Formula; Space group; Theory; Unscreened Drude plasma frequency ħω_p [eV]; Lowest of the three principal unscreened plasma energies [eV]; Lowest plasmon excitation energy [eV]; Localised surface plasmon Q factor (−ε1/ε2) for 633 nm light; Opaque-surface solar absorptance α_sol [%]; Luminous transmittance T_lum for a 10 nm thin film [%]
AgMgCa; #189; DFT-r2SCAN; 4.78; 4.62; 9.03; 2.4; 19; 47